1. CdZnTe2 (P-4m2): LDA shear modulus (Hill average) 19.50 GPa, Young's modulus (Hill average) 51.82 GPa, highest zone-centre vibration of the computed cell 178.3 cm⁻¹, energy of mixing from CdTe and ZnTe in the F-43m structure 10.93 meV/atom, Poisson's ratio (Hill average) 0.328, longitudinal speed of sound in a polycrystal 3.571 km/s